First-principles data

Crystal	Symmetry	Method	Volume [Å³/atom]
Ni3FeCa2As4	P-4m2, #115	DFT (r2SCAN)	16.5
YMg2CBi	P4/mmm, #123	DFT (r2SCAN)	20.2